Rh2S3O12 (R-3); DFT-r2SCAN; mean electron mass: 5.80 electron masses
Ti2MnO5 (Cmcm); r2SCAN+U; mean electron mass: 2.70 electron masses
CaHgBr2 (R-3m); r2SCAN+rVV10; mean electron mass: 0.83 electron masses
PdCs2I2Cl2 (Cmmm); r2SCAN+rVV10; mean electron mass: 0.57 electron masses
ThLiCsSe3 (Cmcm); r2SCAN+rVV10; mean electron mass: 0.91 electron masses
LiPbYS3 (C2/m); DFT-r2SCAN; mean electron mass: 0.45 electron masses
AcNaOBr2 (P4/nmm); r2SCAN+rVV10; mean electron mass: 0.67 electron masses
Pu2InBr6 (P-31m); r2SCAN+rVV10; mean electron mass: 40.00 electron masses
RhMgCsCl6 (P312); r2SCAN+rVV10; mean electron mass: 10.00 electron masses
double perovskite ErBa2SbO6; DFT-r2SCAN; mean electron mass: 0.41 electron masses
Ga2NaRbBr8 (R-3); r2SCAN+rVV10; mean electron mass: 0.50 electron masses
KS3 (P21/c); r2SCAN+rVV10; mean electron mass: 1.60 electron masses
C21H15BiO6 (R3); r2SCAN+rVV10; mean electron mass: 4.50 electron masses
CuAl3Se5 (P1); DFT-r2SCAN; mean electron mass: 0.21 electron masses
Sc2O2IBr (C2/m); r2SCAN+rVV10; mean electron mass: 2.00 electron masses
Sc2CHF (P3m1); DFT-r2SCAN; mean electron mass: 1.00 electron masses